With r²SCAN+D4, we obtain for Bi2O3 in P4/nmm, No. 129 (orbitals: Bi O) a Bi p-projected share of the lowest unoccupied states of the isolated monolayer of 81 %, an O s-projected share of the lowest unoccupied states of the isolated monolayer of 8 % and an O p-projected share of the lowest unoccupied states of the isolated monolayer of 1 %.